DFT results

non-crystalline In–Ga–Zn oxide with [In]:[Ga]:[Zn] = 2:1:1, O atom (of a hydroxyl; neighbours In at 2.20 Å (which has 5 O), In at 2.27 Å (6 O), In at 2.42 Å (6 O); H at 0.970 Å; 0.97 Å from the defect) at interstitial H (charge +1; as a hydroxyl; nearest metals In at 2.6 Å, In at 2.7 Å, In at 2.7 Å, Zn at 2.8 Å and Ga at 3.2 Å); HSE06 on r2SCAN geometries (remark: such values missed their lab check; a learned potential made the glass); quadrupole coupling C_Q of ¹⁷O -6.17 MHz; field-gradient asymmetry η 0.87
InGaZnO4 quenched into the amorphous state at 270 K ps⁻¹, O atom (bonded to 1 In, 1 Ga and 1 Zn at 1.80 to 2.18 Å), melt-quench model no. 2, without defects; LAK on r2SCAN geometries (remark: such values missed their lab check; a learned potential made the glass); quadrupole coupling C_Q of ¹⁷O 4.34 MHz
amorphous indium gallium oxide with an atomic In:Ga ratio of 1:2, O atom (bonded to 2 In and 2 Ga at 1.87 to 2.28 Å), melt-quench model no. 1, without defects; r²SCAN (remark: such values missed their lab check; a learned potential made the glass); quadrupole coupling C_Q of ¹⁷O 2.50 MHz; field-gradient asymmetry η 0.70
amorphous indium gallium oxide with an atomic In:Ga ratio of 3:1, O atom (bonded to 2 In and 1 Ga; 2.89 Å from the defect) at interstitial H (charge -1; as a hydroxyl; nearest metals In at 2.4 Å, In at 2.5 Å, In at 2.6 Å, Ga at 2.9 Å and In at 2.9 Å); r²SCAN (remark: such values missed their lab check; a learned potential made the glass; it may ionize in a larger cell; metals trap two of the electrons, and in HSE06 such forms are almost never as stable as charge +1); quadrupole coupling C_Q of ¹⁷O 5.35 MHz; field-gradient asymmetry η 0.21
amorphous gallium zinc oxide with an atomic Ga:Zn ratio of 1:5, O atom (bonded to 4 Zn; 3.65 Å from the defect) at interstitial H (charge -1; as a hydroxyl; nearest metals Zn at 2.4 Å, Zn at 2.4 Å, Zn at 2.6 Å, Zn at 2.6 Å and Zn at 2.7 Å); r²SCAN (remark: such values missed their lab check; a learned potential made the glass; metals trap two of the electrons, and in HSE06 such forms are almost never as stable as charge +1; includes a lasting rearrangement of the glass; the sign means little, as η is near 1); quadrupole coupling C_Q of ¹⁷O -2.55 MHz; field-gradient asymmetry η 0.97
amorphous indium zinc oxide with an atomic In:Zn ratio of 2:1, O atom (bonded to 1 In and 3 Zn; 3.61 Å from the defect) at an O vacancy holding two H (charge +2; as one H on metal and a hydroxyl; the missing O was bonded to 2 In and 2 Zn; nearest metals In at 2.0 Å, Zn at 2.1 Å, In at 2.7 Å, Zn at 3.3 Å and Zn at 3.4 Å); r²SCAN (remark: such values missed their lab check; a learned potential made the glass); quadrupole coupling C_Q of ¹⁷O 2.58 MHz; field-gradient asymmetry η 0.89
non-crystalline In–Ga–Zn oxide with [In]:[Ga]:[Zn] = 1:3:6, O atom (of a hydroxyl; neighbours Zn at 1.94 Å (which has 4 O), Zn at 2.03 Å (5 O), Zn at 2.07 Å (4 O); H at 1.020 Å; 1.02 Å from the defect) at interstitial H (charge +1; as a hydroxyl; nearest metals Zn at 2.2 Å, Zn at 2.4 Å, Zn at 2.4 Å, Ga at 2.6 Å and Zn at 2.8 Å); r²SCAN (remark: such values missed their lab check; a learned potential made the glass; includes a lasting rearrangement of the glass); quadrupole coupling C_Q of ¹⁷O -2.62 MHz; field-gradient asymmetry η 0.44
amorphous In-Ga-Zn oxide (In:Ga:Zn = 1:1:2), O atom (bonded to 2 Ga and 1 Zn; 3.23 Å from the defect) at interstitial H (charge +1; as a hydroxyl; nearest metals Ga at 2.5 Å, Zn at 2.6 Å, Zn at 2.6 Å, Ga at 2.7 Å and In at 2.7 Å); LAK on r2SCAN geometries (remark: such values missed their lab check; a learned potential made the glass); quadrupole coupling C_Q of ¹⁷O 4.29 MHz